Simulation summary

DFT-HSE06 predicts that sodium scandium uranium oxide (NaSc2UO6) (R3, #146) has a sizes of the largest moments within atomic spheres (U) of 0.88 μB.
Experiment gives BiFeO3 (perovskite, R3c) an ordered moment of 3.7 μB (for Fe, neutron diffraction). DFT-HSE06 gives bismuth iron oxide (BiFeO3) (Pm, #6) a sizes of the largest moments within atomic spheres (Fe) of 3.81 μB and a sizes of the largest moments within atomic spheres (O) of 0.21 μB.
DFT-HSE06 predicts that sodium lanthanum osmium iodide (NaLa6OsI12) (R-3, #148) has a sizes of the largest moments within atomic spheres (Os) of 0.19 μB and a sizes of the largest moments within atomic spheres (La) of 0.14 μB.
DFT-HSE06 gives barium copper fluoride (BaCuF4) (I4/mcm, #140) a sizes of the largest moments within atomic spheres (Cu) of 0.81 μB.
DFT-HSE06 gives CoAs (P63/mmc) a sizes of the largest moments within atomic spheres (Co) of 1.36 μB.
DFT-HSE06 gives RbCrF6 (R-3) a sizes of the largest moments within atomic spheres (Cr) of 0.86 μB.
DFT-HSE06 predicts that nickel tin germanide (Ni9SnGe2) (P4/mmm, #123) has a sizes of the largest moments within atomic spheres (Ni) of 0.39 μB.
DFT-HSE06 predicts that silver cadmium bromide (AgCdBr4) (P2/m, #10) has a sizes of the largest moments within atomic spheres (Ag) of 0.32 μB and a sizes of the largest moments within atomic spheres (Br) of 0.26 μB.
DFT-HSE06 predicts that Ag2GeF8 (C2/m, #12) has a sizes of the largest moments within atomic spheres (Ag) of 0.60 μB and a sizes of the largest moments within atomic spheres (F) of 0.16 μB.
DFT-HSE06 gives barium titanium molybdenum oxide (Ba3TiMo2O9) (C2, #5) a sizes of the largest moments within atomic spheres (Mo) of 0.98 μB.
DFT-HSE06 predicts that K2PbNi(NO2)6 (Fm-3) has a sizes of the largest moments within atomic spheres (Ni) of 1.63 μB.
DFT-HSE06 gives Ca3PuTi4O12 (Pm) a sizes of the largest moments within atomic spheres (Pu) of 4.42 μB and a sizes of the largest moments within atomic spheres (Ti) of 0.23 μB.